[PBEsol] monoclinic Zr2Hf4CN5 (C2/m), V_N (q = 0) defect (site 3 of 3), 36-atom supercell, elemental reference states: formation energy = 3.31 eV
[HSE06] Al5PAsSb3 (R3m), neutral As vacancy, 40-atom cell, from the pure elements (remark: doubtful: it includes the strain energy of another functional's geometry): formation energy = 4.38 eV
[LDA] Hf2Zr2S5Se3 (Pm), neutral Se vacancy (site 3 of 3), 24-atom cell, from the pure elements (remark: doubtful: it includes the strain energy of another functional's geometry): formation energy = 3.70 eV
[r2SCAN+SOC] Hf5Pt3 (P63/mcm), neutral Hf vacancy (5-fold site), 32-atom cell, Hf-rich (remark: doubtful: it includes the strain energy of another functional's geometry): formation energy = 3.58 eV
[SevenNet-l3i5+D3(BJ) (machine-learned potential)] monoclinic Zn6SSe2Te3 (Pm), V_Zn (q = 0) defect (site 3 of 6), 24-atom supercell, elemental reference states: formation energy = 1.73 eV
[HSE06] rhombohedral magnesium platinum gallium oxide Mg2PtGaO6 (R3), V_O (q = 0) defect (site 2 of 2), 40-atom supercell, elemental reference states (remark: doubtful: it includes the strain energy of another functional's geometry): formation energy = 0.59 eV
[HSE06] orthorhombic cesium silver selenide CsAgSe4 (P2_12_12_1), V_Se (q = 0) defect (next to 2 Ag and 1 Se), 24-atom supercell, elemental reference states (remark: doubtful: it includes the strain energy of another functional's geometry): formation energy = 0.47 eV
[SevenNet-0 (machine-learned potential)] YPdGa2 (Cmcm), neutral Y-on-Pd antisite, 32-atom cell, from the pure elements: formation energy = 2.11 eV